We ran r2SCAN on chlorine incorporated in place of oxygen in an amorphous InGaZnO4 network quenched at 270 kelvin per picosecond (site-averaged value) (remark: a learned potential made the glass; not checked against measurements; some of its traps are shallow in r2SCAN, and may ionise in a larger cell) and found that its (+/-) thermodynamic transition level below the conduction band edge is -0.61 eV. When the reaction Si-N + H2O → Si-OH + H-N of one molecule with one Si-N bond in silicon-rich a-SiN:H ([H] = 13 at.%, cell composition Si52N56H16) (mean of representative bonds, n = 3) is calculated with r2SCAN on r2SCAN+rVV10 geometries (remark: barely checked against measurements; the glass is a bond-switching model; probably about 0.2 eV too low, to judge by coupled cluster on molecules; many such bonds gave no path; at some sites the attacked bond doesn't fully break), the TS energy (relative to the isolated molecule and bare glass) is 1.55 eV. When gaseous CuCl(CO) is calculated with PBE0-D3(BJ), the dipole moment μ is 4.49 D, the highest occupied molecular orbital (HOMO) energy is -7.97 eV, the calculated HOMO–LUMO gap is 5.42 eV, the ZPVE is 24.3 kJ mol⁻¹, the standard-state entropy at 298 K is 290 J/(mol K) and the harmonic vibrational frequency of the most intense IR band is 2240 cm-1. When one Ar atom in hydrogenated amorphous silicon (a-Si:H) containing 10% hydrogen (H12Si108 supercell) (energetically preferred site in one glass model, centered 2.83 Å from the nearest atom of the unperturbed network, closest approach Ar–Si at 2.98 Å, guest at rest) is calculated with r2SCAN+rVV10 (remark: a learned potential made the glass), the guest harm. vib. freq. (highest, glass fixed) is 190 cm-1, the rigid-host harmonic frequency ω of guest mode 2 (in descending order of frequency) is 130 cm-1 and the guest harm. vib. freq. (3rd highest, glass fixed) is 70 cm-1. When La_W in 2H-tungsten diselenide is calculated with HSE06, the nearest-neighbour La–Se distance, charge state 0 is 2.79 Å, the lanthanum displacement from the lattice site in the 0 charge state is 0.01 Å, the nearest-neighbour La–Se distance, charge state -2 is 2.77 Å, the lanthanum displacement from the lattice site in the -2 charge state is 0.00 Å, the nearest-neighbour La–Se distance, charge state -3 is 2.77 Å and the lanthanum displacement from the lattice site in the -3 charge state is 0.03 Å. We ran r2SCAN+rVV10//rev-vdW-DF2 on Zn(C2H5)F(ads) → Zn(C2H5)(ads) + F(ads) on the Rh(111) surface (remark: this method puts whole depositions too far uphill; the slab's lower magnetic state isn't used) and found that its reaction energy for separately adsorbed reactants and products is 0.18 eV. We ran ωB97M-V/C-PCM//B3LYP-D4 on the aqueous oxidation of the Ge-Si bond of Ge(OSiH3)(SiH3)2-SiH3 (a cluster model of SiGe under its native oxide) by H2O2 (3 further explicit waters, etchant at 1 mol/L, multistep oxidation) (remark: this method missed its lab check; ωB97M-V's barriers for Ge and SiGe are far above those from measured etch rates) and found that its Gibbs free energy barrier at 25 °C (largest rise from the reactants or any preceding minimum) is 108.0 kJ mol⁻¹ and its lg(k/s⁻¹) per bond from Eyring theory at 25 °C and c(etchant) = 1 mol/L is -6.1. We ran transition-state theory on rev-vdW-DF2//r2SCAN+rVV10 on the reaction AsH3(g) → AsH2* + H* (dissociative adsorption) at the two atoms of one dimer (bare Si and bare Si) on clean Si(001)-2×1, strained by −3.0% in its plane (2.22 nm² cell) (remark: r2SCAN+rVV10 missed its lab check on barriers) and found that its log10 of the number of barrier crossings per second per free site from the gas at 1 Torr, 400 °C is 3.9, its log10 of the number of barrier crossings per second per free site from the gas at 1 Torr, 600 °C is 3.6, its log10 of the number of barrier crossings per second per free site from the gas at 1 Torr, 800 °C is 3.5, its log10 of the number of barrier crossings per second per free site from the gas at 1 Torr, 1000 °C is 3.4, its log10 k_ads→TS (k in s⁻¹) at 400 °C is 8.6 and its log10 k_ads→TS (k in s⁻¹) at 600 °C is 9.5. When an ordered alloy with Sn on 1 of 8 Al sites in AlN (P63mc) (wurtzite structure, neutral Al7SnN8 cell of symmetry P3m1, in tension along [0001], other stresses relaxed) is calculated with HSE06 on r2SCAN geometries (remark: on a coarse k-mesh that may miss the band edges), the band gap at the r2SCAN peak stress (highest occupied to lowest unoccupied level, zero if the solute adds carriers) is 0.00 eV. We ran rev-vdW-DF2 on the elementary step H2* + O* ⟶ OH* + H* on O-precovered Mo(110) at 10.7 O per nm² (slab area 1.12 × 10⁻¹⁴ cm² per cell) (remark: this method missed its lab check on clean surfaces' barriers; the layer has a lower arrangement that the search missed; the layer rearranges into a higher form than its reference, and a lower one may exist) and found that its activation energy relative to the separately adsorbed reactants is 1.37 eV. When HCOOH adsorbed on SiOCH model surface of methylated a-SiO2 (2.8 Si-CH3/nm², 1.4 OH/nm²) (1.45 nm² of surface per supercell) is calculated with transition-state theory on rev-vdW-DF2//r2SCAN+rVV10 (remark: not checked against measurements; one patch of a glass that a learned potential made; the slab may have a lower form), the Arrhenius activation energy of molecular desorption at 250 °C is 0.62 eV, the log10 k_des (k_des in s⁻¹) for desorption of the intact molecule at 150 °C is 9.2, the log10 k_des (k_des in s⁻¹) for desorption of the intact molecule at 250 °C is 10.6, the log10 k_des (k_des in s⁻¹) for desorption of the intact molecule at 350 °C is 11.6 and the log10 k_des (k_des in s⁻¹) for desorption of the intact molecule at 450 °C is 12.2. When an O atom (bonded to 1 In, 1 Ga and 1 Zn; 3.40 Å from the defect) at an O vacancy (charge +2; the missing O was bonded to 2 In and 2 Zn; nearest metals In at 2.2 Å, Zn at 2.2 Å, Zn at 2.2 Å, In at 2.3 Å and Zn at 3.6 Å) in a-In–Ga–Zn–O with cation ratio In:Ga:Zn = 5:1:6 is calculated with LAK on r2SCAN geometries (remark: such values missed their lab check; a learned potential made the glass; includes a lasting rearrangement of the glass), the ¹⁷O quadrupole coupling C_Q (eQV_zz/h) is 5.92 MHz. When V_O in a-In-Zn-O (In:Zn = 5:1) (number of atoms: 174, sample index: 2, Fermi level: CBM, reference: ½O2) is calculated with HSE06 (relaxed in HSE06) (remark: a learned potential made the glass; not checked against measurements), the site-minimum formation energy, charge 0 is 2.05 eV. When germanium-doped wurtzite Al0.67Sc0.33N (12.5% of the cation sites) with 4.17% compensating cation vacancies (fully relaxed, one Al24Sc16Ge6N48 SQS, lowest unconstrained polarization switching pathway found for 48 f.u.) is calculated with r2SCAN+rVV10 (remark: not checked against measurements), the ΔEsw (switching barrier) is 49.5 meV per formula unit. We ran HSE06 on r2SCAN geometries on the 105 O atoms in amorphous In-Ga-Zn oxide (In:Ga:Zn = 10:1:1) (defect-free, quenched sample 2) (remark: such values missed their lab check; a learned potential made the glass) and found that its mean absolute ¹⁷O quadrupolar coupling constant C_Q over all sites is 3.24 MHz, its site-averaged magnitude of the ¹⁷O NMR quadrupolar coupling C_Q (36 sites with 3 metal atoms in the first coordination shell) is 4.83 MHz and its site-averaged magnitude of the ¹⁷O NMR quadrupolar coupling C_Q (69 sites with 4 metal atoms in the first coordination shell) is 2.41 MHz. We ran r2SCAN on Cu (Fm-3m) (in shear on (001) along [110], other stresses relaxed) and found that its deformation energy (1.4% strain in shear) is 0.7 meV/atom, its deformation energy (3.5% strain in shear) is 4.0 meV/atom, its deformation energy (7% strain in shear) is 15.4 meV/atom, its deformation energy (10.5% strain in shear) is 32.7 meV/atom and its deformation energy (14% strain in shear) is 54.2 meV/atom. When bulk GaAs (F-43m) in which 3.12% of the arsenic sites are occupied by carbon (impurity density 6.9×10²⁰ cm⁻³) (periodic neutral impurities, r2SCAN lattice of the undoped host, spin-orbit coupling neglected) is calculated with LAK on r2SCAN geometries (remark: not checked against measurements), the carrier group velocity at the Fermi surface divided by that of the pristine host band, corrected for the array's zone folding is 0.97, the unfolded spectral weight at the Fermi wave vector kF is 96 %, the carbon admixture in the band at the Fermi energy is 1.4 % and the Fermi-surface band character from the original atom on the dopant site, before substitution is 2.2 %. We ran scalar-relativistic PBE0 on an isolated neutral Ar–Bi atom pair (most stable electronic state found, E = 0 for the dissociated atoms) (remark: not checked against measurements) and found that its interatomic potential at 0.7 Å is 728.5 eV, its interatomic potential at 0.8 Å is 449.5 eV and its interatomic potential at 0.9 Å is 289.5 eV. We ran HSE06 on N on O's site next to Ti on Hf's site in monoclinic HfO2 (P21/c) (in its lowest form at each charge) (remark: not checked against measurements) and found that its relaxation volume in charge state -1 with the Fermi level at the valence band maximum is -3.0 Å³, its trace of the relaxation volume tensor for q = -1, EF at the CBM is -3.1 Å³, its sensitivity of the defect formation energy to biaxial tensile strain in the (001) plane, charge state -1, electron chemical potential at the VBM is 61 meV/% and its strain sensitivity of the charged-state formation energy at the VBM, q = -1, uniaxial tensile stress along [100], signed per unit tensile strain is -15 meV/%. We ran RPBE//rev-vdW-DF2 on the reaction RuOF4(g) + 2 H2O(g) → Ru(s) + 3/2 O2(g) + 4 HF(g) (remark: this method missed its lab check, putting depositions too far uphill) and found that its ΔEel for the reaction is 2.49 eV, its ΔG_rxn (200 °C, each gas at 1 bar) is 0.77 eV, its ΔG_rxn (300 °C, each gas at 1 bar) is 0.44 eV and its ΔG_rxn (400 °C, each gas at 1 bar) is 0.10 eV. We ran scalar-relativistic r2SCAN on an isolated neutral N–Kr atom pair (lowest-energy state found, separate α and β spatial orbitals) and found that its net number of unpaired spins at a separation of 0.125 Å is 1, its net number of unpaired spins at a separation of 0.15 Å is 1, its net number of unpaired spins at a separation of 0.2 Å is 1, its net number of unpaired spins at a separation of 0.25 Å is 1, its net number of unpaired spins at a separation of 0.4 Å is 1 and its net number of unpaired spins at a separation of 0.45 Å is 1. We ran HISS on interstitial hydrogen in amorphous indium gallium zinc oxide (In:Ga:Zn = 1:3:2) (independent structural model 3 with 168 atoms) (remark: a learned potential made the glass; the activation energy is too high, to judge by measurements; the highest saddle's energy is only estimated) and found that its long-range migration barrier from the lowest-energy site, charge state +1 is 1.91 eV. We ran HSE06 ΔSCF on a Si atom (bonded to 1 H at 1.46 Å and 3 O at 1.62 to 1.64 Å; bonded to the added H; 1.9 Å into the amorphous SiO2 from the interface) at a regular Si-Si bond with added H (charge 0; spin moment 1 μB; 0.5 Å into the Si from the interface) in a stack of SiO2 on (001) silicon (model 3) (remark: atoms' shifts narrowly missed their lab check; one small model of the interface; the mean of any spin-split line; the passivant doesn't stay bonded at the defect; the named bond stays whole, and another breaks; the frozen core made Si's shifts 12% too large in test molecules; includes this model's interface dipole) and found that its BE(Si 2p) − mean BE(Si 2p inside defect-free Si) is 3.27 eV. When the 11 O atoms (those within 4 Å of the defect) at an O vacancy (charge 0; the missing O was bonded to 4 Ga; nearest metals Ga at 1.3 Å, Ga at 1.6 Å, Ga at 2.3 Å, Ga at 2.3 Å and Ga at 3.4 Å) in amorphous In-Ga oxide (In:Ga = 1:5) is calculated with r2SCAN (remark: not checked against measurements; a learned potential made the glass), the average initial-state O 1s core-level binding energy shift relative to the same atoms in the defect-free structure is 0.18 eV.